{"formula": "tetragonal Cs2CaI4 (cesium calcium iodide)", "sg": "No. 139", "case": "(100)-oriented surface, 15.1 Å film", "xc": "DFT-PBEsol", "ionization potential [eV]": 5.5}
{"formula": "CaFeTeO6", "sg": "P312", "case": "neutral O interstitial, 27-atom cell", "xc": "r²SCAN0", "computed energy gap between occupied and unoccupied states [eV]": 2.486, "M_tot per cell [μ_B]": 8, "highest spin magnetic moment among all atomic sites [μ_B]": 1.920}